Computed values

When a neutral sulfur monovacancy (V$_{\mathrm{S}}$) (site 2 of 3) in a sheet of Nb$_2$MnS$_6$ (27 atoms/cell) is calculated with DFT (PBEsol) (remark: not the ground state; doubtful), the WF is 5.58 eV. When the (001) face of ScYAs (space group P4/nmm, tetragonal) (t$_{film}$ = 15.5 Å) is calculated with hybrid DFT (HSE06), the WF is 2.43 eV.